DFT results

Crystal, Space group, Theory, Volume [Å^3/atom]
tetragonal Y5AlSi2, "I4/mcm, tetragonal", r2SCAN, 25.5